Calculated properties

compound; symmetry; system; theory; remark; result
Al7Cu; P4/mmm; Co_Cu, substitution level 1/4; SOGGA11; doubtful: it includes the strain energy of another functional's geometry; substitution energy E_sub -0.64 eV
SnGe4SSe4; R3m; -; DFT (PBEsol); -; ΔHf -0.29 eV atom⁻¹
HfBa2O4 (001) surface; I4/mmm; 20.0 Å thick; rVV10; -; electron affinity χ 1.42 eV
RhMnNb6; Pm-3; Ir_Rh, substitution level 1/4; r2SCAN meta-GGA; -; substitution energy E_sub -0.74 eV
Sn2Y; Fddd; -; HISS; -; electronic density of states near the Fermi level (within about 0.4 eV) 0.388 states/eV per atom
Nb4Cu3; Cmmm; Fe substituting for Cu, 1 in 12; HSE06 hybrid DFT; -; electronic density of states near the Fermi level (within about 0.4 eV) 0.714 states/eV per atom
Cd2Li4Si2SeS5Te2; P1; -; DFT-LDA; -; hole effective mass (harmonic mean over directions) 0.920 m_e
rock salt thorium nitride (001) surface; Fm-3m; 7.7 Å thick; DFT (PBEsol); -; electronic density of states near the Fermi level (within about 0.2 eV) 0.382 states/eV per atom
KNa2BiBr6; R3; Li substituting for Na (site 2 of 2), 1 in 6; N12; -; substitution energy E_sub 0.28 eV
AlRuNbMg; F-43m; Ru_Al^{0}, calculated in a cell of 32 atoms; r2SCAN meta-GGA; -; "net spin magnetization integrated over the cell 4.973 Bohr magnetons; maximum atom-resolved spin moment 2.016 Bohr magnetons"
nickel monoboride (NiB); I41/amd; (110) facet, 6.2 Å thick; HSEsol; doubtful: it includes the strain energy of another functional's geometry; surface energy γ 1.95 J/m2
HfNbCoSi2; C2/m; Ge substituting for Si (next to 3 Co, 4 Hf, 1 Nb and 1 Si), 1 in 12; r²SCAN+SOC; -; electronic density of states near the Fermi level (within about 0.4 eV) 0.546 states/eV per atom